Computed values

Ni2PtCoIr4 in P-4m2, #115, m/n superlattice, m = 2, n = 2 | r2SCAN+rVV10 | average DOS within approximately ±0.4 eV of the Fermi level 1.169 states/eV per atom
HfZrNi2Si2Ge2 in Pm, 2 + 2 superlattice | DFT-HSE06 | average DOS within approximately ±0.4 eV of the Fermi level 0.439 states/eV per atom
MnVRh2 in P4/mmm, 2 + 2 superlattice | DFT-PBEsol (remark: not the ground state) | average DOS within approximately ±0.4 eV of the Fermi level 1.197 states/eV per atom | spin polarisation near the Fermi level 9.35 % | maximum atom-resolved spin moment 1.802 Bohr magnetons
Pd2Ni2Si in Cmmm, #65, m/n superlattice, m = 1, n = 1 | WC | average DOS within approximately ±0.4 eV of the Fermi level 0.793 states/eV per atom
cobalt monosilicide (CoSi) in C2/m, #12 | DFT-HSE06 | average DOS within approximately ±0.4 eV of the Fermi level 0.299 states/eV per atom
Ni4MoV in Pmmm, #47, m/n superlattice, m = 1, n = 1 | mBEEF | average DOS within approximately ±0.4 eV of the Fermi level 0.747 states/eV per atom
CuPdTe2Se2 in P2/m, #10, m/n superlattice, m = 3, n = 3 | DFT-HSE06 | average DOS within approximately ±0.4 eV of the Fermi level 0.381 states/eV per atom
TaZrC2 in R-3m, #166, m/n superlattice, m = 1, n = 1 | DFT-r2SCAN | average DOS within approximately ±0.4 eV of the Fermi level 0.261 states/eV per atom | Hill-averaged shear modulus G_H 208.4 GPa | E_VRH 502.2 GPa | Voigt-Reuss-Hill Poisson ratio ν_VRH 0.205 | speed of sound (longitudinal, polycrystalline) 7.396 km/s | transverse wave speed c_T in a polycrystalline solid 4.508 km/s
PbLi2PH in Cmcm, #63 | r2SCAN-L | average DOS within approximately ±0.4 eV of the Fermi level 0.104 states/eV per atom
CuAl2-type dichromium boride | BLYP | average DOS within approximately ±0.4 eV of the Fermi level 0.825 states/eV per atom
CoNiIr4Si4 in P-3m1, 1 + 1 superlattice | r2SCAN+rVV10 | average DOS within approximately ±0.4 eV of the Fermi level 0.332 states/eV per atom
GaZr3N in Cmcm, #63 | DFT-PBEsol | average DOS within approximately ±0.4 eV of the Fermi level 0.604 states/eV per atom